Simulation summary

wurtzite GaN (space group P63mc), O on N's site next to a vacancy of Ga, charge 0, spin 1, about Cs symmetry, nucleus: Ga with 4 N at 1.87 to 1.99 Å, 3.3 Å from the atom with the most spin, mean of 2 alike / DD-PBE0 on HSE06 geometries (remark: the ground state is unsure; the isotropic part lacks core polarization) / ⁶⁹Ga isotropic hyperfine coupling -11.2 MHz / Ga-69 dipolar hyperfine constant A_dip (A∥ = A_iso + 2A_dip) -0.30 MHz